AgSbO3 (Pn-3), element: Ag, temperature: 600, vacancies: 0
functional: PET-MAD corrected by r²SCAN, by classical dynamics
log₁₀ of the 600 K Ag self-diffusivity D* (defect-free lattice, may be an upper limit): -5.03 log₁₀ of cm²/s
log₁₀ Ag-ion conductivity (or upper bound) of the defect-free crystal at 600 K from MD with a DFT-corrected potential: -0.10 S/cm
activation energy of silver self-diffusion in the defect-free crystal from molecular dynamics with a DFT-corrected interatomic potential: 0.10 eV

CdAg4Ge2S7 (Cc)
functional: PET-MAD corrected by r²SCAN, by classical dynamics
remark: an upper limit
log₁₀ of the 600 K Ag self-diffusivity D* (defect-free lattice, may be an upper limit): -8.39 log₁₀ of cm²/s
log₁₀ Ag-ion conductivity (or upper bound) of the defect-free crystal at 600 K from MD with a DFT-corrected potential: -3.60 S/cm

chalcopyrite GaAgSe2
functional: PET-MAD corrected by r²SCAN, by classical dynamics
remark: an upper limit
log₁₀ of the 600 K Ag self-diffusivity D* (defect-free lattice, may be an upper limit): -8.37 log₁₀ of cm²/s
log₁₀ Ag-ion conductivity (or upper bound) of the defect-free crystal at 600 K from MD with a DFT-corrected potential: -3.88 S/cm

Ag2S (P2_12_12_1), element: Ag, temperature: 600, vacancies: 0
functional: PET-MAD corrected by r²SCAN, by classical dynamics
log₁₀ of the 600 K Ag self-diffusivity D* (defect-free lattice, may be an upper limit): -4.75 log₁₀ of cm²/s
log₁₀ Ag-ion conductivity (or upper bound) of the defect-free crystal at 600 K from MD with a DFT-corrected potential: 0.69 S/cm
activation energy of silver self-diffusion in the defect-free crystal from molecular dynamics with a DFT-corrected interatomic potential: 0.12 eV